niobium pentachloride (P2₁/c) by hybrid DFT (HSE06) -> theoretical smallest direct gap 3.319 eV; vs experiment: NbCl5 (C2/m): band gap = 2.7 eV
BiSbTe₃, free-standing 2D crystal by hybrid DFT (HSE06) -> theoretical smallest direct gap 1.378 eV
ScIn₂AlN₄ (P3m1), on the lattice of ScIn2GaN4 by DFT-PBEsol -> theoretical smallest direct gap 0.899 eV
Ag2Al2SeS3 (C2), +3% biaxial strain in the (001) plane by HSE06@PBE -> theoretical smallest direct gap 2.709 eV